Fe7Sn8 [P2/m, #10] by r²SCAN => net spin magnetic moment including spin–orbit interaction 16.93 μB per formula unit
Sc3Zr3RuTe2 [P-62m, #189] by r²SCAN => DOS(EF) 0.89 per eV per atom